Simulation summary

amorphous SiO2 with 4.1 OH per nm², reaction [C2H2N3]* + MoO2Cl2 → Cl* + [C2H2N3]MoO2Cl at a full inhibitor layer of 1,2,4-triazole (bound by triazole + OH* → C2H2N3* + H2O; 3.4 per nm²), 1.45 nm² cell, gas at 10 Pa by transition-state theory on HSE06-D3(BJ)//r2SCAN+rVV10 (remark: not checked against measurements; from a constrained structure, not a true saddle; one patch of a glass that a learned potential made; the slab has a lower form; with estimated vibrations) -> kB T² d ln k/dT for the reaction from the adsorbed state at 400 °C 1.80 eV, log10 of the rate constant from the adsorbed state in s⁻¹ at 400 °C -0.3, lg(k_rev/s⁻¹), T = 400 °C 5.4, log10 of the reactive sticking coefficient at 400 °C -10.1
hydroxylated α-Al2O3(0001) (15.3 bridging OH/nm²), O atom (in C9H21O3Ti; bonded to C and Ti; accepting an H bond from O; one of 3 alike) of the adsorbed product of the step O-H* + Ti(OiPr)4 → O-Ti(OiPr)3* + iPrOH, coverage 0.73 × 10¹⁴ cm⁻² by HSE06 ΔSCF on r2SCAN+rVV10 geometries (remark: not checked against measurements; the product may have lower forms) -> core-level O 1s binding-energy shift (relative to O bonded to C and Ti in gaseous Ti(OiPr)4) -1.69 eV
freestanding (100)-oriented Hf0.5Zr0.5O2 thin film 6 cation layers thick, cut from the ferroelectric orthorhombic Pca2_1 phase, c-axis polarization, alternating hafnium and zirconium planes, H2O uptake of 3 per 26 Å² per side by LDA on r2SCAN+rVV10 geometries (remark: not checked against measurements; some molecules are loosely bound and turn easily; sensitive to the arrangement of H) -> vacuum level offset ΔE_vac (positive polar face minus negative polar face) -1.20 eV
monoclinic zirconium(IV) oxide in P21/c, #14, oxygen-site sulfur, ground-state structure at each charge state q by HSEsol (remark: not checked against measurements) -> charge-state transition level (-/0) referenced to the VBM 5.13 eV, pressure coefficient of the (0/-1) transition level relative to the valence band maximum 27 meV/GPa, pressure derivative of the (0/-1) level depth below the conduction-band minimum -20 meV/GPa
the gas-phase dissociative ionization e⁻ + BMe2Cl → BMeCl⁺ + CH3 + 2 e⁻ by B2GP-PLYP-D3(BJ)//ωB97X-D3(BJ) (remark: not checked against measurements) -> reaction threshold energy from thermochemistry at 0 K 11.03 eV
Ta(CH3O)3(NH) adsorbed on N-terminated ε-TaN(10-11) by RPBE//rev-vdW-DF2 (remark: the same calculation in rev-vdW-DF2 missed its lab check) -> formation energy w.r.t. Ta(s) + CH4(g) + H2O(g) + NH3(g) + H2(g) -0.67 eV
(2×1)-reconstructed Si0.5Ge0.5(100) surface with each dimer atom terminated by one chlorine atom, etch step (*Ge)2SiCl2 + HCl(g) → (*Ge)SiCl3 + *GeH (HCl breaking the Si-Ge back bond; once the site has reacted with 1 HCl), 1.22 nm² slab cell, reaction at the Si with starting bonds of 2.05 and 2.07 Å to Cl and 2.40 and 2.41 Å to Ge, of which the 2.41 Å one is cleaved by rev-vdW-DF2//r2SCAN+rVV10 (remark: not checked against measurements; includes the strain of a crowded layer; one random arrangement of the alloy) -> E_ads = E(surface + reactant) − E(surface) − E(reactant) -0.16 eV, E(product) − E(separated reactants) at the best site found -0.51 eV
amorphous Si3N4 with 4.3×10¹⁴ cm⁻² NH2 and 4.3×10¹⁴ cm⁻² NH, (ethylcyclopentadienyl)(pyrrolyl)ruthenium adsorbed, 1.16 nm² supercell, gas pressure 10 Pa by transition-state theory on rev-vdW-DF2//r2SCAN+rVV10 (remark: not checked against measurements; one patch of a glass that a learned potential made; the slab has a lower form) -> log10 of the equilibrium fractional coverage by the intact molecule at 250 °C, ignoring reactions -6.6
dissociation of adsorbed SiCl(CH3)2 into adsorbed Si(CH3)2 and Cl on Ir(111) by r2SCAN+rVV10//rev-vdW-DF2 (remark: not checked against measurements) -> surface reaction energy ΔE, each adsorbate in its own cell -0.24 eV
a free-standing (011) film of 8 cation layers cut from polar orthorhombic (Pca21) HfO2, polar axis c, with 1 × (O replaced by N on the positive face and H⁺ added on the negative face) per 37 Å² cell by r2SCAN+rVV10 (remark: not checked against measurements) -> surface energy per unit area (mean of both faces, relative to the crystal and free NH3 and H2O at 0 K) 2.22 J/m², energy with respect to the bulk monoclinic (P21/c) phase and isolated NH3 and H2O molecules at 0 K 687.2 meV per cation, energy of the parent bulk crystal relative to the bulk monoclinic (P21/c) phase 44.8 meV per cation
MgIn3 in Pm-3m by HSE (remark: not checked against measurements) -> ρ₀ × λ, isotropic constant electron mean free path 9.44 ×10⁻¹⁶ Ω m²
Cu atom inserted into amorphous Sc2O3, q = 0 e, averaged over the simulation cells by HSE06 on r2SCAN geometries (remark: not checked against measurements; a learned potential made the glass; charge or spin leaves the guest in some cells) -> overall barrier to travel 10 Å from the most stable position 1.30 eV
isolated He⁰–Xe⁰ atom pair, pair energy minus the sum of the isolated-atom energies, lowest state found by scalar-relativistic CCSD(T) (remark: the same calculation in r2SCAN missed its lab check on noble gases' repulsion below 80 eV) -> V(r = 1 Å) 33.05 eV, V(r = 1.1 Å) 24.08 eV, V(r = 1.2 Å) 17.93 eV, V(r = 1.3 Å) 13.47 eV, V(r = 1.4 Å) 10.13 eV, V(r = 1.5 Å) 7.597 eV
silyl-transfer reaction ZrF4 + Si2H6 → Zr(SiH3)F3 + SiH3F in the gas phase by ωB97X-D3(BJ) -> r_Zr–Si (new bond in product 1) 2.72 Å, Mayer bond order of the new Zr-Si bond in the first product 0.92, Hirshfeld stockholder charge on the first product's zirconium atom 0.88 e, newly formed Si–F bond distance in product 2 1.61 Å, Mayer bond order of the second product's new silicon–fluorine bond 1.06, Hirshfeld charge on Si in the second product 0.43 e
TaN(001)/Pca2_1-Hf0.5Zr0.5O2(001)/TaN(001) capacitor under short-circuit boundary conditions, d = 8 cation planes, ordered cation sublattice, B1-phase TaN strained to be commensurate with the film, one domain, abrupt junctions, P referred to the cubic fluorite parent phase by PBEsol with a finer k-mesh on r2SCAN+rVV10 geometries (remark: the same calculation in HSE06 missed its lab check; the electrode is strained by up to 6.9%) -> n-type Schottky barrier with polarisation pointing away from the interface 1.18 eV, electron Schottky barrier height with polarization pointing toward the interface 0.92 eV, EF − EV at the interface that the polarisation points away from 2.85 eV, hole Schottky barrier height with polarization pointing toward the interface 3.12 eV
strontium copper oxide (Sr2Cu2O5) in Pbam, #55, r2SCAN-optimized geometry with lattice parameters c < a < b by PBEsol + Boltzmann transport with a constant mean free path (remark: the same calculation in r2SCAN missed its lab check; it has a gap, or nearly one, in some functional, so may be no metal; the mean Hall coefficient's sign depends on the scattering that is assumed; so anisotropic that a polycrystal's value can lie far from the mean) -> ordinary low-field Hall coefficient RH for B ∥ a at 295 K (negative for electrons) 0.616 ×10⁻¹⁰ m³/C, ordinary low-field Hall coefficient RH for B ∥ b at 295 K (negative for electrons) 1.45 ×10⁻¹⁰ m³/C, 295 K low-field ordinary Hall coefficient (B along c, electrons negative, holes positive) 33.8 ×10⁻¹⁰ m³/C, ordinary RH at 295 K (low-field limit, directional average, negative if electron-like) 11.9 ×10⁻¹⁰ m³/C
gas-phase dissociation SiH2MeCl⁻ → SiHMeCl + H⁻ by ωB97M-V//ωB97X-D3(BJ) (remark: not checked against measurements; the ion is at best metastable) -> dissociation energy at 0 K 2.61 eV
the gas-phase dissociation AgS⁻ → Ag⁻ + S by ωB97M-V//ωB97X-D3(BJ) (remark: not checked against measurements; unsure, as CCSD(T) disagrees) -> dissociation energy at 0 K 3.12 eV
the gas-phase dissociative ionization e⁻ + IrHCl3 → IrHCl2 + Cl⁺ + 2 e⁻ by r2SCAN-D4//ωB97X-D3(BJ) (remark: not checked against measurements) -> reaction threshold energy from thermochemistry at 0 K 15.59 eV
surface dissociation step Al(CH3)2Cl* + * → Al(CH3)2* + Cl* on Al/Sc-terminated Al3Sc(111) by r2SCAN+rVV10//rev-vdW-DF2 (remark: this method puts whole depositions too far uphill) -> surface reaction energy ΔE, each adsorbate in its own cell -0.20 eV
V_O–S complex near the a-Al2O3/a-InGa3Zn2O8 interface, 0.7 Å into the a-Al2O3 from interface 1 by HISS (remark: one site in one model; one charge is only metastable; includes a wider rearrangement of the stack; an unsure charge correction; its depth differs with its charge; the same calculation in HSE06 missed its lab check) -> (+2/+1) charge transition level above the VBM of amorphous InGa3Zn2O8 5.25 eV
acid-base equilibrium ZnCl(H2O)5⁺ = ZnCl(OH)(H2O)2⁰ + 2 H2O + H⁺ in aqueous medium by ωB97M-V/SMD//B3LYP-D4 with no outer waters and a literature proton hydration energy (remark: this method missed its lab check; the method's mean absolute error on like measurements is 4.1 log units) -> pKa value at 25 °C 5.1, ΔG°_rxn(25 °C) 28.9 kJ mol⁻¹
gaseous W(CO)(NO)⁻, singlet, anion of: carbonyl(nitrosyl)tungsten by ωB97X-D3(BJ) -> Hirshfeld charge on W -0.22 e, carbonyl ligand Hirshfeld charge q(CO) -0.35 e, Hirshfeld charge on the nitrosyl ligand -0.43 e
isolated In⁰–Ba⁰ atom pair, head-on approach along the lowest potential curve found, at the stated c.m. energy by scalar-relativistic LDA (remark: not checked against measurements) -> distance of closest approach at 1000 eV 0.736 Å, distance of closest approach at 3000 eV 0.531 Å